Ga2Al4O9 (space group P-3c1), at 600 K; DFT-r2SCAN; Λ_median of heat-carrying phonons: 31 nm; median phonon group velocity (heat-carrying modes): 5.1 km/s; κ-weighted median phonon relaxation time: 5.0 ps
orthorhombic Ag1 Ca1 Te3 Y1 (space group Pnma), at 300 K; r2SCAN+rVV10; Λ_median of heat-carrying phonons: 41 nm; median phonon group velocity (heat-carrying modes): 1.7 km/s; κ-weighted median phonon relaxation time: 21 ps
orthorhombic Ca3 N3 V1 (space group Cmcm), at 600 K; DFT-r2SCAN; Λ_median of heat-carrying phonons: 16 nm; median phonon group velocity (heat-carrying modes): 3.9 km/s; κ-weighted median phonon relaxation time: 2.9 ps
tetragonal Ga1 In1 Mg1 Te4 (space group I-4), at 300 K; r2SCAN+rVV10; Λ_median of heat-carrying phonons: 69 nm; median phonon group velocity (heat-carrying modes): 1.5 km/s; κ-weighted median phonon relaxation time: 40 ps